Relaxed structures from a DFT study of Ag on Si's site in Si3N4 (P63/m)

They can include metastable forms, forms that only their symmetry keeps from distorting, and reference structures, such as a clean host or a free molecule. Many lattices were held, and may come from another functional. Learned potentials proposed many of the starting structures, and made any amorphous part.

A supercell with the defect (1 Ag, 96 N and 71 Si atoms, net moment 1 μB), relaxed in HSE06:
168
Lattice="0 -13.173 0 11.4082 -6.5865 0 -3.8027 6.5865 11.6245" pbc="T T T"
N 8.649 -15.362 0.744
Si 5.393 -14.682 0.729
Si 10.031 -14.322 0.736
N 5.202 -12.953 0.72
N 8.973 -11.2 0.734
N 1.38 -11.144 0.74
Si -0.22 -10.49 0.719
Si 7.397 -10.477 0.738
N -0.007 -8.782 0.726
N 7.613 -8.763 0.724
N 4.822 -8.747 0.728
Si 1.584 -8.117 0.735
Si 9.211 -8.104 0.716
Si 6.225 -7.725 0.724
N 1.351 -6.405 0.747
N 9.02 -6.383 0.713
N 5.191 -4.586 0.735
Si 3.59 -3.91 0.745
N 1.019 -2.181 0.731
N 3.795 -2.183 0.749
Si 2.41 -1.142 0.738
N 10.388 -17.593 2.159
Si 7.819 -15.847 2.184
N 6.236 -15.135 2.181
N 2.385 -13.368 2.184
N 9.995 -13.379 2.192
Si 5.183 -12.014 2.179
Si 9.817 -11.655 2.183
Si 2.215 -11.639 2.173
N 3.808 -10.971 2.173
N 6.586 -10.991 2.182
Si 4.013 -9.254 2.18
N 2.426 -8.556 2.188
N 10.035 -8.565 2.17
N 6.192 -6.785 2.18
Si 1.381 -5.438 2.185
Si 8.983 -5.436 2.165
Si 6.014 -5.058 2.185
N 0 -4.395 2.182
N 2.789 -4.425 2.206
N 7.608 -4.389 2.181
Si 0.213 -2.682 2.18
N 8.625 -15.352 3.639
Si 5.395 -14.697 3.632
Si 10.027 -14.334 3.642
N 5.21 -12.972 3.625
N 1.384 -11.193 3.619
N 8.981 -11.213 3.637
Si -0.21 -10.512 3.603
Si 7.396 -10.504 3.635
N -0.003 -8.792 3.65
N 4.813 -8.755 3.635
N 7.598 -8.788 3.631
Si 1.589 -8.112 3.644
Si 9.191 -8.117 3.618
Si 6.219 -7.74 3.631
N 1.405 -6.388 3.642
N 8.997 -6.397 3.602
N 5.18 -4.61 3.639
Si 3.591 -3.916 3.644
N 1.02 -2.177 3.63
N 3.803 -2.198 3.638
Si 2.423 -1.156 3.629
N -1.022 2.127 5.023
Si 5.186 -12.025 5.077
Si 2.232 -11.651 5.057
N 3.818 -10.976 5.067
N 6.592 -11.018 5.081
Si 4.009 -9.258 5.089
N 2.414 -8.562 5.106
N -1.4 -6.808 5.105
N 6.176 -6.796 5.082
Si 8.961 -5.46 5.06
Si 1.381 -5.442 5.092
Si -1.586 -5.076 5.088
Si 6.01 -5.071 5.088
N 0.003 -4.398 5.088
N 2.782 -4.415 5.096
N 7.6 -4.395 5.08
Si 0.211 -2.68 5.08
Si 7.816 -2.685 5.084
N -1.379 -1.988 5.069
N 6.237 -1.97 5.085
N 2.401 -0.204 5.074
N 8.625 -15.368 6.542
N 5.217 -12.972 6.533
N 1.418 -11.183 6.496
N 8.984 -11.194 6.531
Si -0.21 -10.6 6.476
Si 7.387 -10.521 6.533
N 4.82 -8.761 6.538
N 7.582 -8.816 6.537
Si 9.169 -8.148 6.513
Si 6.226 -7.744 6.535
N 8.861 -6.456 6.47
N 5.174 -4.613 6.539
Si 3.596 -3.897 6.534
N 1.018 -2.167 6.529
N 3.811 -2.185 6.535
Si 5.405 -1.52 6.537
Si 2.424 -1.15 6.528
N -0.023 -8.846 6.627
Si 1.579 -8.125 6.57
Si -1.387 -7.759 6.56
N 1.39 -6.392 6.552
N -1.019 1.807 7.748
Si -2.499 1.053 7.942
Si 2.234 1.526 7.949
Si 5.192 -12.026 7.984
N 3.824 -10.975 7.962
N 6.597 -11.022 7.99
Si 4.023 -9.258 7.994
N 2.45 -8.523 8.015
N -1.446 -6.764 7.992
N 6.183 -6.796 7.993
Si 1.395 -5.397 7.98
Si 5.993 -5.07 7.996
Si -1.589 -5.033 7.985
N 0.005 -4.373 7.988
N 2.783 -4.371 7.981
N 7.589 -4.407 7.998
Si 0.208 -2.652 7.985
Si 7.821 -2.701 7.986
N -1.386 -1.966 7.978
N 6.249 -1.967 7.996
N 2.389 -0.198 7.977
Ag -0.39 2.933 9.243
Si 7.391 -10.498 9.437
N 4.833 -8.775 9.449
N 7.596 -8.789 9.443
Si 6.225 -7.741 9.448
N 1.507 -6.293 9.446
N -2.418 -4.579 9.439
N 5.153 -4.618 9.445
Si 3.582 -3.889 9.445
N 1.016 -2.152 9.439
N 3.804 -2.176 9.444
Si -2.222 -1.532 9.442
Si 5.4 -1.517 9.442
Si 2.421 -1.132 9.44
N -2.462 0.177 9.445
N 5.21 0.206 9.438
N 1.543 2.105 9.416
N -2.71 4.369 9.437
Si 1.705 -8.003 9.491
Si -1.421 -7.616 9.489
N 0.077 -8.41 9.678
Si 5.191 -12.021 10.891
N 3.818 -10.974 10.913
N 6.595 -11.007 10.889
Si 4.043 -9.261 10.915
N 2.492 -8.509 10.931
N 6.175 -6.793 10.903
N -1.529 -6.724 10.947
Si 1.391 -5.386 10.911
Si 5.987 -5.069 10.899
Si -1.605 -5.005 10.913
N 0 -4.367 10.897
N 2.783 -4.364 10.911
N 7.576 -4.402 10.887
Si 0.212 -2.65 10.896
Si 7.834 -2.701 10.906
N -1.379 -1.964 10.899
N 6.257 -1.963 10.884
N 2.378 -0.185 10.895
Si -2.467 1.12 10.904
Si 2.215 1.545 10.908
N -1.101 2.109 11.048
